Simulation summary

crystal, space group, functional, result
Sr3Mg4Zn2N6, C2/m, "r2SCAN with the gap of HSE06, with independent particles", optical constant k of the film at 193 nm 1.12; refractive index n of the film at 193 nm 2.21
ordered In0.8Ga0.2N, P42/mnm, "r2SCAN+rVV10 with the gap of HSE06, with independent particles", optical constant k of the film at 193 nm 1.15; refractive index n of the film at 193 nm 2.21
Zn3In8Sn3N14, P21, "r2SCAN+rVV10 with the gap of HSE06, with independent particles", optical constant k of the film at 193 nm 1.18; refractive index n of the film at 193 nm 2.23
MnTi2O5, Cc, "r2SCAN+U with the gap of HSE06, with independent particles", optical constant k of the film at 193 nm 1.17; refractive index n of the film at 193 nm 2.17
CdV2O6, C2/m, "r2SCAN+U with the gap of HSE06, with independent particles", optical constant k of the film at 193 nm 1.13; refractive index n of the film at 193 nm 2.47
LiIrIn2, Fm-3m, "r2SCAN+rVV10, with independent particles", optical constant k of the film at 193 nm 2.87; refractive index n of the film at 193 nm 1.89; absorber thickness for OD = 3 at λ = 193 nm 37 nm
ferroelectric LiTaO3, -, "r2SCAN with the gap of HSE06, with independent particles", optical constant k of the film at 193 nm 1.32; refractive index n of the film at 193 nm 2.91
Ba(O2)3, C2/c, "r2SCAN with the gap of HSE06, with independent particles", optical constant k of the film at 193 nm 0.35; refractive index n of the film at 193 nm 1.99